Calculated properties

monoclinic Cs2Rb3Sr2Ta2O8F3 [#5]; DD-RSH-CAM with spin-orbit coupling; theoretical band gap 7.77 eV
L12 GdAl3; DFT (r2SCAN); formation energy -0.42 eV/atom